harmonic transition-state theory on optB88-vdW//rev-vdW-DF2 gives SiH2Cl2* → SiH2Cl* + Cl* over Si-terminated NiSi2(111) in the presence of 7.8 CO per nm² (periodic surface cell of 1.15 square nanometres) (remark: the same calculation in rev-vdW-DF2 missed its lab check on clean surfaces' barriers; the layer has a lower arrangement that the search missed; counts from the reactant's rearranged layer; the top may be too high, as its layer is in a higher form than the reactant's; the layer is metastable) a common logarithm of the reaction probability per surface collision from the gas phase at 300 °C, layer blocking not included of -5.0.
r2SCAN+rVV10//rev-vdW-DF2 gives N2 adsorbed on the (111) face of rhodium with an existing adlayer of 1.9 acac/nm² (1.57 nm² cell, acac: acetylacetonate) (remark: the same calculation in rev-vdW-DF2 missed its lab check on clean surfaces; the slab's lower magnetic state isn't used) an adsorption energy, with more negative values meaning stronger binding of -0.81 eV.
r2SCAN+rVV10 predicts that (Sr, Zr)-codoped w-GaN with Sr on 25% and Zr on 25% of cation sites (cell relaxed to zero stress, single Ga24Sr12Zr12N48 SQS, all units switched together via the layered hexagonal phase) (remark: this method missed its lab check; real films switch at far lower fields) has a forward-switching intrinsic Ec, from the steepest gradient of the energy–polarization path of 30.6 MV/cm and an intrinsic coercive field for backward switching, from the steepest slope of the energy path of 21.8 MV/cm.
r2SCAN gives a Zn atom (bonded to 4 O; 2.65 Å from the defect) at interstitial H (charge -1; as H on metal; nearest metals Zn at 1.7 Å, Ga at 1.8 Å, Zn at 2.6 Å, Ga at 2.7 Å and Zn at 2.7 Å) in Ga-Zn-O in the amorphous phase (Ga:Zn at. ratio 1:1) (remark: such values missed their lab check; a learned potential made the glass; usually not the lowest form at this charge) a ⁶⁷Zn C_Q of 14.5 MHz and an asymmetry parameter η of the electric field gradient tensor of 0.58.
r2SCAN ΔSCF predicts that a Sr substitutional on Zr complexed with a F substitutional on O in m-ZrO2 (charge -1, on the O site with 3 Zr at 2.05 to 2.16 Å, atom: F with 2 Zr at 2.09 to 2.23 Å, 1 Sr at 2.31 Å and 3 O at 2.45 to 2.69 Å, part of the defect) (remark: such values missed their lab check, which had only other elements) has a F 1s core-level shift with respect to F_O in the +1 charge state of -0.65 eV, an initial-state component of the F 1s XPS chemical shift, referenced to fluorine substituting for oxygen in the +1 charge state of -0.74 eV and a final-state relaxation contribution to the F 1s BE shift (reference: F on the O sublattice at charge +1) of 0.09 eV.
transition-state theory with Eckart tunneling on PW6B95-D3(BJ)//ωB97X-D3(BJ) gives the gas-phase oxidative addition Ru(Me-amd)2(CO) + Si2H6 → Ru(Me-amd)2(SiH3)2(CO) (Me-amd: N,N'-dimethylacetamidinate) (remark: the same calculation in ωB97M-V missed its lab check on rates; overstated, as the saddle lies below the reactants; may be far slower at low pressure) a log10 rate constant (cm3 molecule-1 s-1, 100 °C, high-P limit) of -12.5, a log10 rate constant (cm3 molecule-1 s-1, 200 °C, high-P limit) of -13.1, a log10 rate constant (cm3 molecule-1 s-1, 300 °C, high-P limit) of -13.4 and a log10 rate constant (cm3 molecule-1 s-1, 400 °C, high-P limit) of -13.6.
r2SCAN with semicore states gives a Ga atom (bonded to 4 O at 1.83 to 1.90 Å) in amorphous phase of In-Ga-Zn-O with 2:1:2 cation stoichiometry (no defects, quench #6) (remark: such values missed their lab check; a learned potential made the glass) a gallium-71 quadrupolar coupling C_Q of 19.9 MHz.
PBEsol predicts that wurtzite ZnS alloyed with Cd at 50% of the cation sites (zero stress, single Zn24Cd24S48 SQS, lowest-energy unconstrained switching path found, 48 f.u. reversed) (remark: not checked against measurements) has a polarization switching barrier of 70.6 meV per formula unit.
r2SCAN ΔSCF on r2SCAN+rVV10 geometries gives a C atom (bonded to H, C and N; 2.3 Å above the adsorbate-free surface's top heavy atom) of intact adsorbed imidazole on hydroxylated anatase TiO2(001) surface (4.7 terminal OH/nm²) (adsorbed at an areal density of 0.78/nm²) (remark: the real surface's full reconstruction is left out) an EB(C 1s) (adsorbate-free surface E_vac = 0, calibrated to one experimental line) of 291.54 eV.
r2SCAN ΔSCF predicts that the nearest metal to an H on metal at an O vacancy holding one H (charge +1) in Ga-Zn-O in the amorphous phase (Ga:Zn at. ratio 5:1) (remark: not checked against measurements; a learned potential made the glass; some sites include a lasting rearrangement of the glass) has a 1σ of the Ga 2p CLS (N = 24 sites with Ga as that atom) of 0.29 eV.
r2SCAN predicts that an O atom (bonded to 2 In, 1 Ga and 1 Zn; 3.88 Å from the defect) at an O vacancy with one H 2.2 Å away (charge -1; as H on metal; the missing O was bonded to 2 Ga and 1 Zn; the metals nearest to the vacant site are Ga at 1.6 Å, Zn at 1.7 Å, Ga at 2.7 Å, Zn at 3.1 Å and Zn at 3.2 Å) in amorphous phase of In-Ga-Zn-O with 1:1:2 cation stoichiometry (remark: not checked against measurements; a learned potential made the glass; metals trap two of the electrons, and in HSE06 such forms are almost never as stable as charge +1; includes a lasting rearrangement of the glass; without the cell's charged background, about 0.2 eV higher per unit of positive charge; with the core hole its sign may differ) has an O 1s XPS binding energy shift (initial-state approximation) referenced to the mean of all O sites in the defect-free film of 0.09 eV and an initial-state O 1s core-level binding energy shift relative to the same atom in the defect-free structure of 0.11 eV.
r2SCAN predicts that an O atom (bonded to 2 In and 2 Zn; 2.74 Å from the defect) at an O vacancy with one H 4.4 Å away (charge -1; as H on metal; the missing O was bonded to 2 In and 2 Zn; the metals nearest to the vacant site are In at 1.8 Å, In at 2.0 Å, Zn at 2.2 Å, Zn at 3.2 Å and In at 3.5 Å) in amorphous In-Zn oxide (In:Zn = 2:1) (remark: not checked against measurements; a learned potential made the glass; the structure isn't a minimum in HSE06; it may ionize in a larger cell; metals trap two of the electrons, and in HSE06 such forms are almost never as stable as charge +1; without the cell's charged background, about 0.2 eV higher per unit of positive charge; with the core hole its sign may differ) has an O 1s XPS binding energy shift (initial-state approximation) referenced to the mean of all O sites in the defect-free film of 0.06 eV and an initial-state O 1s core-level binding energy shift relative to the same atom in the defect-free structure of 0.14 eV.